DFT results

Compound  Symmetry  System  Functional  Remark  Result
Ba2TiRuO6  Amm2  -  DFT (r2SCAN)  -  density of states within about 0.2 eV of the Fermi energy 0.145 states/eV per atom; spin polarization P close to the Fermi level -82.83 %
CdPb3Te4  Pm-3m  +0.8% equibiaxial strain in (001)  DFT (PBEsol)  doubtful: the k-mesh, or the interpolation on it, may be too coarse  density of states within about 0.2 eV of the Fermi energy 0.092 states/eV per atom